Calculated properties

With DFT (PBE), we obtain for Se_Ga⁰ (next to 1 Ga, 1 S and 2 Se) in a sheet of ordered GaSe0.5S0.5 (36-atom cell, from the pure elements) a formation energy of 2.80 eV.